Computed values

## marcasite FeS2 [Pnnm], Cl on S's site
r2SCAN with HSE06 band edges results
E(0/1+) - E_VBM: 1.14 eV
E_CBM - E(0/1+): 1.10 eV
E(1-/0) - E_VBM: 1.73 eV
E_CBM - E(1-/0): 0.50 eV

## P3Ru [P-1], germanium substitutional on phosphorus, 2i position, fractional coordinates 0.33, 0.08, 0.32
r2SCAN with HSE06 band edges results
E(1-/0) - E_VBM: 0.04 eV
E_CBM - E(1-/0): 1.89 eV